First-principles data

LAK on r2SCAN geometries run on amorphous oxide with a metal composition of In:Ga:Zn = 1:2:1, Ga atom (bonded to 4 O; 3.48 Å from the defect) at interstitial H (charge -1; as H on metal; nearest metals Ga at 1.5 Å, Ga at 2.6 Å, Ga at 2.8 Å, Ga at 3.4 Å and Zn at 3.4 Å) (remark: such values missed their lab check; a learned potential made the glass; usually not the lowest form at this charge; includes a lasting rearrangement of the glass) finished: C_Q (e²qQ/h) of ⁷¹Ga = 11.9 MHz
r2SCAN molecular dynamics run on aluminum (111) (clean starting surface, added bromine coverage 3.6 nm⁻²), recoil ejection of AlBr from the surface, AlBr with 6 Al-Al bonds to the surface given 2.862 eV of translational energy straight out along the normal, its Al starting 2.35 Å under the highest atom, single run in a 0.83 nm² cell at 0 K finished: increase in potential energy at t = 23.44 fs = 0.11 eV, increase in potential energy at t = 46.82 fs = 0.46 eV, increase in potential energy at t = 74.09 fs = 1.13 eV, increase in potential energy at t = 105.25 fs = 1.81 eV, increase in potential energy at t = 152 fs = 2.23 eV, increase in potential energy at t = 222.13 fs = 2.41 eV
r2SCAN+rVV10 run on M-phase (P21/c) HfO2 (001) film with 6 layers of metal ions and vacuum on both sides, 2×1, bare, 1 Zr for Hf per cell (53 Å²), dopants in the topmost cation layer (remark: not checked against measurements; the k-mesh can miss a band edge) finished: ionisation energy I for the face near the dopant sites = 7.33 eV, IP (far surface) = 7.40 eV, electron affinity of the surface near the dopants = 3.22 eV, electron affinity χ on the far side of the film = 3.29 eV, calculated band gap E_g (counting any surface states) = 4.1 eV
binary-encounter-Bethe (BEB) theory on G0W0 levels//ωB97X-D3(BJ) run on gaseous GaClI, name: chloroiodogallium (remark: not checked against measurements) finished: peak position of the electron-impact ionization cross section = 60 eV
r2SCAN on r2SCAN+rVV10 geometries run on Si32P4O74 supercell representing PSG with Si/P = 8, one NO molecule, at one cell's bottleneck, in a ring of 6 Si, 2 P and 8 O atoms, centred 1.5 Å from the nearest atom of the undisturbed glass, closest contact N to O 2.16 Å (remark: not checked against measurements; the glass is a bond-switching model; the search can miss sites where the gas takes an electron or reacts) finished: permeation barrier (highest point on the lowest-barrier path through the glass, relative to the free gas) = 1.05 eV, migration energy E_m (deepest site to the peak of the lowest-barrier path across the glass) = 1.14 eV
LDA on r2SCAN+rVV10 geometries run on substitutional Sr on the Hf site at the 90° head-to-tail (011) domain wall of orthorhombic Pca2_1 HfO2, twin variants related by b↔c under (a,c,b), charge q = -2, defect site (0, 0, 0) referred to the nonpolar parent cell, one defect for every 74 Å² of wall (remark: not checked against measurements; the periodic cell distorts the wall's potential step; the wall slides freely from some places; the wall is held partway through a step, so it depends on the defects' spacing; uncorrected for its images' field, which can attract the wall) finished: defect–wall interaction energy, with attraction counted as positive = 0.184 eV
HSE06 on r2SCAN geometries run on amorphous oxide with a metal composition of In:Ga:Zn = 1:3:6, O atom (bonded to 2 Ga and 2 Zn; 2.97 Å from the defect) at an O vacancy holding one H (charge +1; as H on metal; the missing O was bonded to 2 Ga and 2 Zn; nearest metals Zn at 1.8 Å, Ga at 1.9 Å, Ga at 2.4 Å, Zn at 2.4 Å and Ga at 3.5 Å) (remark: such values missed their lab check; a learned potential made the glass) finished: ¹⁷O NMR quadrupolar coupling parameter C_Q = -2.39 MHz
optB88-vdW//rev-vdW-DF2 run on Si3H8* + Cl* ⟶ SiH3SiH2SiH2* + HCl* on the mixed Ni-Si termination of NiSi(010) with axes b < a < c (remark: not checked against measurements; an adsorbate has partly split) finished: reaction energy with each species adsorbed separately = 0.63 eV
r2SCAN run on amorphous oxide with a metal composition of In:Ga:Zn = 1:3:2, O vacancy holding one H (charge +1) (remark: not checked against measurements; a learned potential made the glass; with the core hole its sign may differ; some sites include a lasting rearrangement of the glass) finished: site-to-site 1σ variation in the initial-state O 1s CLS for 24 sites, each an average over O within 4 Å of the defect, relative to the same atoms without the defect = 0.12 eV
rev-vdW-DF2 run on SiClI* dissociation to SiI* + Cl* on the CoSi2(110) surface exposing both Co and Si (remark: this method missed its lab check; the barrier may be too low, as DFT didn't follow the whole path) finished: reaction barrier measured from the adsorbed reactant = 0.40 eV
r2SCAN run on InGaZnO4 (indium gallium zinc oxide) (P2/m, No. 10), V_Ga–Sn_Ga pair, cation-ordered cell, M = 1 μB at charge -1, M = 0 μB at charge -2 (remark: one charge is never the lowest (negative U); such energies were too low in their lab check) finished: vertical emission energy for radiative capture of an electron by the defect in charge state -1 = 0.63 eV, vertical electron photoionization energy of the defect in charge state -2 = 1.47 eV, vertical PL energy, valence band hole captured by the defect at q = -2 = 0.32 eV, vertical photoionization energy for hole emission from charge state -1 = 1.17 eV
PBEsol on HSE06 geometries run on alpha-aluminium oxide (R-3c, No. 167), Zr_Al–Mg_Al pair, charge -1, spin 1/2, about C1 symmetry, nucleus: O with 2 Al at 1.78 to 1.89 Å, 1 Mg at 1.98 Å and 1 Zr at 2.15 Å, 2.15 Å from the atom with the most spin finished: Fermi contact hyperfine coupling a_iso of ¹⁷O = -6.09 MHz, A_dip(¹⁷O) (A∥ = A_iso + 2A_dip) = -3.51 MHz, quadrupolar coupling constant χ of oxygen-17 = 1.87 MHz, spin density integrated over the atom's Voronoi cell = 0.040 electrons
G0W0@ωB97X-D3(BJ)//ωB97X-D3(BJ) run on gaseous Pt(C2H4)(CO)3, name: tricarbonyl(ethylene)platinum (remark: not checked against measurements) finished: binding energy of occupied level 13 counted down from the HOMO, degenerate levels counted once = 24.8 eV, binding energy of occupied level 14 counted down from the HOMO, degenerate levels counted once = 34.8 eV
r2SCAN run on amorphous oxide with a metal composition of In:Ga:Zn = 3:2:1, O atom (bonded to 3 In and 1 Ga; 2.66 Å from the defect) at an O vacancy holding one H (charge +1; as H on metal; the missing O was bonded to 3 In and 1 Ga; nearest metals In at 2.1 Å, In at 2.3 Å, In at 2.3 Å, Ga at 2.4 Å and Ga at 3.7 Å) (remark: not checked against measurements; a learned potential made the glass; without the cell's charged background, about 0.2 eV higher per unit of positive charge; with the core hole its sign may differ) finished: initial-state contribution to the O 1s binding energy shift from the average over O atoms in the defect-free film = 0.10 eV, initial-state chemical shift of the O 1s XPS binding energy from the same atom's defect-free value = 0.17 eV
RPBE ΔSCF on r2SCAN+rVV10 geometries run on adsorbate-free W(110), C atom (bonded to 3 C, and to W of the surface) of intact adsorbed Ru(EtCp)2, areal coverage of 0.88 per square nanometer (remark: not checked against measurements; partly dissociated, with a bond stretched by over 18%) finished: core-level C 1s binding-energy shift (relative to C bonded to 3 C and Ru in gaseous Ru(EtCp)2, after adding the adsorbate-free surface's work function) = -1.34 eV
rev-vdW-DF2//r2SCAN+rVV10 run on fluorinated anatase TiO2(101), with 5.2 terminal F and 5.2 bridging F per nm², after adsorbing 5.2 HF per nm², reaction HF(g) → HF(surface, split or whole), cell area 1.16 nm² (remark: not checked against measurements; a rebuilt layer, which a real surface needn't reach) finished: average reaction energy from zero to this coverage = -0.70 eV, avg. reaction energy, initial coverage 3.4 nm⁻², final coverage as stated = -0.71 eV
HSE06 on r2SCAN+rVV10 geometries run on wurtzite GaN co-doped with Be (4.17% of cation sites) and Hf (4.17% of cation sites), zero stress, single Ga44Be2Hf2N48 SQS, lowest-energy unconstrained switching path found, 48 f.u. reversed (remark: not checked against measurements) finished: polarisation switching barrier = 104.7 meV per formula unit
B2GP-PLYP-D3(BJ)//ωB97X-D3(BJ) run on gas-phase dissociative ionization e⁻ + WCl4(OiPr)2 → WCl4(OiPr)⁺ + OiPr + 2 e⁻ (remark: not checked against measurements) finished: reaction threshold energy from thermochemistry at 0 K = 10.95 eV
RPBE on r2SCAN+rVV10 geometries run on Pca2_1 Hf0.5Zr0.5O2(111) ferroelectric capacitor with Ir(111) electrodes under short-circuit boundary conditions, 6 cation planes thick, ordered alloy, fcc Ir strained to fit the film, abrupt single-domain model, polarization counted from cubic fluorite, with 1/2 F added for each outermost cation at its top interface, polarized away from the top interface (remark: the same calculation in HSE06 missed its lab check) finished: φ_Bn at the interface where P points from the electrode into the film = 2.11 eV, φ_Bn at the interface where P points from the film into the electrode = 2.08 eV, Φ_p (P pointing away from the interface) = 2.02 eV, hole injection barrier at the electrode to which the polarization points = 2.04 eV
LAK on r2SCAN geometries run on amorphous In-Ga-Zn oxide (In:Ga:Zn = 1:1:4), Zn atom (bonded to 4 O; 3.55 Å from the defect) at an O vacancy (charge +2; the missing O was bonded to 1 In and 3 Zn; nearest metals Zn at 1.8 Å, Zn at 2.0 Å, Zn at 2.2 Å, In at 2.4 Å and Ga at 3.5 Å) (remark: such values missed their lab check; a learned potential made the glass) finished: ⁶⁷Zn quadrupole coupling constant (C_Q) = 17.5 MHz
rev-vdW-DF2 run on reaction NiCp(NO)* + H* → Ni(NO)* + CpH* on Al-terminated Ni2Al3(10-11) (remark: this method missed its lab check; probably too high; only an estimate, as no saddle converged) finished: activation energy relative to the separately adsorbed reactants = 2.19 eV
ωB97M-V/C-PCM//B3LYP-D4 run on Si–Si bond oxidation by H2O2 in water (SiF3-Si(GeH3)3 cluster model of SiGe), 3 additional explicit water molecules, 1 M etchant, stepwise oxidation (remark: this method missed its lab check) finished: Gibbs energy change ΔG for forming the prereaction complex from the separated reactants at 25 °C = 34.4 kJ mol⁻¹, free energy of TS1 (Si–O formation with H transfer) relative to the isolated reactants at 25 °C = 33.1 kJ mol⁻¹, ΔG_IM relative to the sum of the isolated reactants (adduct intermediate, T = 25 °C) = 48.0 kJ mol⁻¹, Gibbs energy of the second transition state relative to the separated reactants (2 Si-O bonds form, Si-Si breaks, O-O breaks and H transfer, 25 °C) = 74.9 kJ/mol, ΔG of the product complex vs. separated reactants (25 °C) = -476.7 kJ mol⁻¹
r2SCAN run on amorphous In-Zn oxide (In:Zn = 5:1), O atom (bonded to 4 In; 3.92 Å from the defect) at an O vacancy holding two H (charge +2; as one H on metal and a hydroxyl; the missing O was bonded to 3 In; nearest metals In at 2.0 Å, In at 2.3 Å, In at 2.7 Å, Zn at 2.8 Å and In at 3.5 Å) (remark: not checked against measurements; a learned potential made the glass; without the cell's charged background, about 0.2 eV higher per unit of positive charge; with the core hole its sign may differ) finished: initial-state contribution to the O 1s binding energy shift from the average over O atoms in the defect-free film = 0.06 eV, initial-state chemical shift of the O 1s XPS binding energy from the same atom's defect-free value = 0.06 eV
PBE0-D3(BJ)//ωB97X-D3(BJ) run on gas-phase dissociative ionization e⁻ + TiCl3(dmae) → TiCl2(dmae)⁺ + Cl + 2 e⁻, dmae: 2-dimethylaminoethoxo (remark: not checked against measurements) finished: reaction threshold energy from thermochemistry at 0 K = 10.15 eV